Calculated properties

At the MACE-MPA-0 (machine-learned potential) level, monoclinic ordered Ge0.8Si0.2C (Cm) shows a G_H of 87.49 GPa, an isotropic Young's modulus in the Voigt–Reuss–Hill (VRH) scheme of 223.2 GPa, a Hill-averaged Poisson ratio of 0.275, a Vickers hardness H_V from an empirical formula of 13.21 GPa, a polycrystalline P-wave velocity of 7.363 km s⁻¹ and an isotropic aggregate V_S of 4.100 km s⁻¹.
According to rigid-ion Morse (force field), tetragonal Sr4Si3O10 (I4/mmm) has a G_H of 66.92 GPa, an isotropic Young's modulus in the Voigt–Reuss–Hill (VRH) scheme of 177.7 GPa, an elastic tensor component C11 of 205.7 GPa, an elastic tensor component C12 of 145.6 GPa, an elastic tensor component C13 of 155.0 GPa and an elastic tensor component C33 of 232.8 GPa.
According to PET-OMat-S (machine-learned potential), trigonal Ru5Pd2Si2Ge2 (P3m1) has a G_H of 32.75 GPa, an isotropic Young's modulus in the Voigt–Reuss–Hill (VRH) scheme of 92.58 GPa, an elastic tensor component C11 of 283.6 GPa, an elastic tensor component C12 of 197.5 GPa, an elastic tensor component C13 of 132.3 GPa and an elastic tensor component C33 of 190.8 GPa.
At the PET-OMat-S (machine-learned potential) level, rhombohedral Fe3Zn (R-3m) shows a G_H of 79.48 GPa, an isotropic Young's modulus in the Voigt–Reuss–Hill (VRH) scheme of 200.8 GPa, an elastic tensor component C11 of 304.8 GPa, an elastic tensor component C12 of 104.8 GPa, an elastic tensor component C13 of 39.99 GPa and an elastic tensor component C33 of 299.5 GPa.
At the PET-MAD-S 1.6 (machine-learned potential) level, tetragonal BaCdPt (P4/nmm) shows a G_H of 17.00 GPa, an isotropic Young's modulus in the Voigt–Reuss–Hill (VRH) scheme of 45.07 GPa, an elastic tensor component C11 of 73.60 GPa, an elastic tensor component C12 of 23.02 GPa, an elastic tensor component C13 of 36.40 GPa and an elastic tensor component C33 of 50.94 GPa.
At the EAM (force field) level, tetragonal Ta3Mo5 (P4/mmm) shows a G_H of 96.87 GPa, an isotropic Young's modulus in the Voigt–Reuss–Hill (VRH) scheme of 255.1 GPa, an elastic tensor component C11 of 347.0 GPa, an elastic tensor component C12 of 174.0 GPa, an elastic tensor component C13 of 172.1 GPa and an elastic tensor component C33 of 357.2 GPa.
According to PET-OMat-S+D3(BJ) (machine-learned potential), rhombohedral Cd4Mg3S6Se (R3m) has a G_H of 16.67 GPa, an isotropic Young's modulus in the Voigt–Reuss–Hill (VRH) scheme of 45.55 GPa, an elastic tensor component C11 of 84.61 GPa, an elastic tensor component C12 of 45.43 GPa, an elastic tensor component C13 of 40.32 GPa and an elastic tensor component C33 of 90.14 GPa.
According to PBEsol, CuIn2SbSe2 (I-4m2) has a G_H of 19.69 GPa, an isotropic Young's modulus in the Voigt–Reuss–Hill (VRH) scheme of 52.64 GPa, an elastic tensor component C11 of 89.16 GPa, an elastic tensor component C12 of 30.63 GPa, an elastic tensor component C13 of 45.34 GPa and an elastic tensor component C33 of 64.74 GPa.